{"compound": "reaction AlH2(EtCp)* → AlH2* + (EtCp)* on Al-terminated NiAl(100)", "method": "r²SCAN+rVV10//rev-vdW-DF2", "remark": "the same calculation in rev-vdW-DF2 missed its lab check; the barrier may be far too high, as the top wasn't joined to the reactant; no saddle, as the path falls straight to the products", "apparent barrier along the proposed path, referenced to the gas-phase reactant [eV]": -3.46}
{"compound": "elementary step MoO2Br2* → MoOBr2* + O* on NH-covered Mo(321) with 12.6 preadsorbed NH per nm²", "system": "1.11 nm² cell", "method": "RPBE//rev-vdW-DF2", "remark": "the barrier may be far too high, as the top wasn't joined to the reactant; no saddle, as the path falls straight to the products", "apparent barrier along the proposed path, referenced to the gas-phase reactant [eV]": -1.44}
{"compound": "the reaction Ti(CH3)2Cp2* → Ti(CH3)Cp2* + CH3* on Si-terminated C54-TiSi2(111) precovered with 8.8 Cl per nm²", "system": "1.82 nm² cell", "method": "r²SCAN+rVV10//rev-vdW-DF2", "remark": "the same calculation in rev-vdW-DF2 missed its lab check on clean surfaces' barriers; the barrier may be far too high, as the path may not begin at the reactant's lowest pose; the surface itself rearranges; counts from the reactant's rearranged layer; the top may be too high, as its layer is in a higher form than the reactant's; may include a further rebuilding of the surface; any barrier to entering the layer is left out; no saddle, and the path may rise further", "apparent barrier along the proposed path, referenced to the gas-phase reactant [eV]": -0.02}
{"compound": "surface reaction SiH2Cl2* → SiHCl2* + H* on the (110) face of CsCl-type RuSi with mixed Ru–Si termination and 16.5 preadsorbed Ru per nm²", "system": "0.97 nm² cell", "method": "RPBE//rev-vdW-DF2", "remark": "the surface itself rearranges; the program warned about an electronic state; no saddle was found on the path; further bonds break past the saddle; the top lies below the separated reactants or products", "apparent barrier along the proposed path, referenced to the gas-phase reactant [eV]": 0.10}